Computed values

formula  symmetry  system  experiment  method  remark  result
Ga₂AlN₃  P6₃mc  neutral point defect V_N (next to 3 Al and 1 Ga), 36-atom supercell  -  DFT-PBE  doubtful: the moment doesn't fit the electron count, so bands are partly filled on this k-mesh  net magnetic moment of the simulation cell (spin only) 0.800 Bohr magnetons; largest local magnetic moment (spin contribution) 0.042 Bohr magnetons
hafnium zirconate  P2₁/m  -  -  DFT (LDA)  -  volume 10.7 Å³/atom
SnGe₂O₆  C2  -  -  MACE-MPA-0 (machine-learned potential)  -  incompressibility 26 GPa
Si₆GeC₃Sn₂  P1  -  -  PET-OMat-S (machine-learned potential)  -  G_VRH 44.55 GPa; E_VRH 112.4 GPa; highest phonon frequency at q = 0 for the cell used in the calculation 1066 cm⁻¹
AgInW2O8  P2/c  -  -  DFT-r2SCAN  -  average distance d_avg from In to the 6 nearest atoms 2.182 Å
Ge₆Si  C2/m  point defect As_Ge (site 3 of 6), 1/36 substitution  -  DFT-PBE  -  calculated ε(lowest unoccupied) − ε(highest occupied) 0.000 eV
In₂GaAlAs₃P  Cm  -  -  DFT-PBEsol  -  average distance d_avg from As to the 4 nearest atoms 2.529 Å; average distance d_avg from P to the 4 nearest atoms 2.500 Å
palladium thiophosphate  P3̄m1  point defect Sb_P, 1/4 substitution  -  MACE-MPA-0+D3(BJ) (machine-learned potential)  -  energy of substitution 1.14 eV
BeHg₂Zn  P2₁  (001)-oriented surface, film 18.8 angstroms in thickness  -  PBE+D3(BJ)  -  workfunction 4.42 eV
NaAu₃  Fm3̄m  -  -  DFT-r2SCAN  -  density ρ 13.99 g/cm³; average nearest-neighbor distance ⟨dNN⟩ 2.871 Å; lattice parameter along the a axis 6.631 Å; average distance d_avg from Au to the 8 nearest atoms 2.871 Å; average distance d_avg from Na to the 8 nearest atoms 2.871 Å
TiMoN2  P-6  In substituting for Mo (site 1 of 3), 1 in 9  -  DFT-PBEsol  -  average DOS within approximately ±0.4 eV of the Fermi level 0.216 states/eV per atom
LuTlPI  -  point defect S_I in a sheet, S doping level: 25%  -  DFT-PBEsol  doubtful  workfunction 5.34 eV
FeSi-type AuBe  -  (001)-oriented surface, film 4.7 angstroms in thickness  -  PBE+SOC  -  workfunction 4.82 eV
H₂CdGeO₄  Pm  -  -  DFT-PBEsol  -  lattice parameter along the a axis 4.575 Å; b-axis length 3.040 Å; c 5.140 Å
TaNbC2  P-6m2  -  -  DFT-PBEsol  -  lattice parameter along the a axis 3.088 Å; c 5.308 Å; density ρ 11.29 g/cm³; average nearest-neighbor distance ⟨dNN⟩ 2.221 Å; average distance d_avg from C to the 6 nearest atoms 2.222 Å
LaSbTe  P4/nmm  (100)-oriented surface, film 6.6 angstroms in thickness  -  DFT-PBEsol  doubtful: it includes the strain energy of another functional's geometry  surface energy γ 0.98 J m-2
shandite Co₃Sn₂S₂  -  neutral point defect Sn_Co, 28-atom supercell  -  DFT-PBEsol  doubtful: the moment doesn't fit the electron count, so bands are partly filled on this k-mesh  net magnetic moment of the simulation cell (spin only) 4.095 Bohr magnetons; largest local magnetic moment (spin contribution) 0.419 Bohr magnetons
SnSSe  Cm  2D slab, 2-layer  -  PBE+D3(BJ)  doubtful  mh* (harmonic average over directions) 0.439 m₀
chalcopyrite beryllium silicon nitride  -  (110)-oriented surface, film 10.1 angstroms in thickness  -  RPBE  -  ionisation energy 5.98 eV
Heusler ZrCo2Sn  Fm-3m  (110) surface, 4.4 Å film  -  r2SCAN+rVV10  doubtful: it includes the strain energy of another functional's geometry  surface energy γ 2.10 J m-2
Co₂CuAg  Pmm2  -  -  optB86b-vdW  -  magnetization M 0.80 μ_B/atom
rhombohedral perovskite cesium triiodogermanate  -  neutral point defect V_I, 45-atom supercell, referenced to the pure elements  -  DFT-r2SCAN  -  formation enthalpy 2.46 eV
PbSnSeTe  R3m  (112̄0)-oriented surface, film 4.4 angstroms in thickness  -  DFT-PBE  -  conduction band minimum below the vacuum level 3.50 eV
InGa₄AlN₆  P3m1  point defect C_N (site 5 of 6), 1/24 substitution  -  DFT-PBE  -  lattice parameter along the a axis 3.259 Å; c 16.09 Å; avg. dopant–NN distance (4 neighbors) 1.981 Å; ΔV/V (per-atom volumes) 0.483 %
MoSSe  P3̄m1  point defect Re_Mo, at a (0001) biaxial strain of -3% (ordered structure's axes), site fraction 1/8  -  PBE+D3(BJ)  -  energy of substitution 1.50 eV
HfZrAl₆  Cmcm  -  -  DFT-PBEsol  doubtful: it relaxed to a cell whose proportions differ from the given one's by over 8%  average DOS within approximately ±0.4 eV of the Fermi level 0.293 states/eV per atom; excess enthalpy over a mechanical mixture of Fmmm ZrAl₃ and Fmmm HfAl₃ -0.005 meV atom⁻¹
PdNb₂O₃S₃  Cm  neutral point defect V_O (site 2 of 3), 27-atom supercell, referenced to the pure elements  -  r2SCAN+D3(BJ)  -  formation enthalpy 3.11 eV
Pt₃PdBi₈  R3̄  (0001)-oriented surface, film 7.8 angstroms in thickness  -  DFT-PBE  -  average DOS within approximately ±0.2 eV of the Fermi level 0.605 states/eV per atom
W  Im-3m  -  a = 3.165 Å (bcc, 298 K, average of several determinations, X-ray diffraction), density = 19.3 g/cm³ (bcc, wire)  DFT-PBEsol  -  lattice parameter along the a axis 3.155 Å; density ρ 19.45 g/cm³; average nearest-neighbor distance ⟨dNN⟩ 2.732 Å; average distance d_avg from W to the 8 nearest atoms 2.732 Å
Zr₂Ga  I4/mcm  neutral point defect V_Ga, 24-atom supercell  -  DFT-PBE  -  average DOS within approximately ±0.4 eV of the Fermi level 1.034 states/eV per atom
NbSiAs  -  (100) film, about 10 Å thick  -  DFT-r2SCAN  -  average DOS within approximately ±0.2 eV of the Fermi level 0.402 states/eV per atom
CoFe  Pm3̄m  (110)-oriented surface, film 7.9 angstroms in thickness  -  DFT-PBE  doubtful: it includes the strain energy of another functional's geometry  surface energy γ 2.30 J m-2